DFT results

According to DFT-HSE06, hexagonal close-packed Ru (under uniaxial strain of -3% in the [11-20] direction) has a frequency of the lowest Γ-point optical mode (negative values denote imaginary frequencies) of 206.9 1/cm.
According to PET-MAD-S 1.6 (machine-learned potential), L12 Ni3Sn (Pm-3m) (+3% biaxial strain in the (001) plane, other dimensions held) has a frequency of the lowest Γ-point optical mode (negative values denote imaginary frequencies) of 128.3 1/cm.
According to DFT-PBEsol, CdZn4S3Te2 (R3m) (at 2 GPa) has a frequency of the lowest Γ-point optical mode (negative values denote imaginary frequencies) of 25.36 1/cm.
At the MACE-MPA-0+D3(BJ) (machine-learned potential) level, BiSbTe2I2 (Pm) shows a frequency of the lowest Γ-point optical mode (negative values denote imaginary frequencies) of 46.26 1/cm.
At the DFT-PBEsol level, Ca3GaAsO3 (P63/mmc) shows a frequency of the lowest Γ-point optical mode (negative values denote imaginary frequencies) of -214.7 1/cm.
According to SevenNet-l3i5 (machine-learned potential), Na2CuGaF6 (C2/m) has a frequency of the lowest Γ-point optical mode (negative values denote imaginary frequencies) of 15.56 1/cm.
At the PET-OMat-S (machine-learned potential) level, Mg2CdZn2Se5 (Imm2) shows a frequency of the lowest Γ-point optical mode (negative values denote imaginary frequencies) of 39.58 1/cm, a mean phonon thermal conductivity κph at a temperature of 300 K of 6.569 W/(m K) and an isotropic average of the lattice thermal conductivity tensor at 300 K in the absence of isotopic disorder of 6.802 W/(m K).
At the DFT-HSE06 level, Ba2MgSeO6 (Fm-3m) shows a frequency of the lowest Γ-point optical mode (negative values denote imaginary frequencies) of 136.9 1/cm.
At the DFT-PBEsol level, Ge3Si7 (R3m) shows a frequency of the lowest Γ-point optical mode (negative values denote imaginary frequencies) of 60.47 1/cm.
At the DFT-PBEsol level, TiW3 (P4/mmm) shows a frequency of the lowest Γ-point optical mode (negative values denote imaginary frequencies) of 141.1 1/cm.
According to DFT-PBEsol, Mg2Zn2S3Te (Amm2) has a frequency of the lowest Γ-point optical mode (negative values denote imaginary frequencies) of 45.90 1/cm.
At the DFT-r2SCAN level, Mn2P (I4/mcm) (+1.2% [001]/[110] shear strain) shows a frequency of the lowest Γ-point optical mode (negative values denote imaginary frequencies) of 172.4 1/cm.
At the PET-MAD-S 1.6 (machine-learned potential) level, Ga3AlNAs3 (Pmm2) (keeping the Ga3AlNP3 lattice) shows a frequency of the lowest Γ-point optical mode (negative values denote imaginary frequencies) of 67.60 1/cm.
At the DFT (LDA) level, GaGeP (P3m1) shows a frequency of the lowest Γ-point optical mode (negative values denote imaginary frequencies) of 63.59 1/cm.
At the DFT-r2SCAN level, V5Si (Cmmm) (at p = 1.5 GPa) shows a frequency of the lowest Γ-point optical mode (negative values denote imaginary frequencies) of 146.2 1/cm.
At the DFT-r2SCAN level, MgLa2GeO6 (R-3) (at 15 GPa) shows a frequency of the lowest Γ-point optical mode (negative values denote imaginary frequencies) of 46.20 1/cm.
At the DFT-PBEsol level, KGeO6I (P312) (under uniaxial strain of -1.2% in the [1-100] direction) shows a frequency of the lowest Γ-point optical mode (negative values denote imaginary frequencies) of 102.5 1/cm, an average high-frequency dielectric constant of 3.128 and an orientationally averaged refractive index in the long-wavelength limit of 1.769.
At the DFT-PBEsol level, CsSrIrH6 (F-43m) shows a frequency of the lowest Γ-point optical mode (negative values denote imaginary frequencies) of 67.35 1/cm, an average high-frequency dielectric constant of 3.715, an orientationally averaged refractive index in the long-wavelength limit of 1.927 and a double refraction (ne − no) of 0.000.
At the DFT-HSE06 level, SrPdCuGe2 (I-4m2) (at 16 GPa) shows a frequency of the lowest Γ-point optical mode (negative values denote imaginary frequencies) of 67.62 1/cm.
At the DFT-PBEsol level, MoSiB4 (Immm) shows a frequency of the lowest Γ-point optical mode (negative values denote imaginary frequencies) of -145.9 1/cm.
According to DFT-HSE06, Sc2AuIn (P4/mmm) has a frequency of the lowest Γ-point optical mode (negative values denote imaginary frequencies) of 69.00 1/cm.
At the DFT-PBEsol level, CsRb3K2As2 (P3m1) (under uniaxial strain of +2% in the [0001] direction, other dimensions fixed) shows a frequency of the lowest Γ-point optical mode (negative values denote imaginary frequencies) of 37.69 1/cm.
At the rVV10 level, Ga3BiSe4Te2 (Cm) (on the lattice of BiSb3Se4Te2) shows a frequency of the lowest Γ-point optical mode (negative values denote imaginary frequencies) of 30.91 1/cm.
At the PET-MAD-S 1.6 (machine-learned potential) level, KBa2TlI6 (R3) shows a frequency of the lowest Γ-point optical mode (negative values denote imaginary frequencies) of 18.84 1/cm.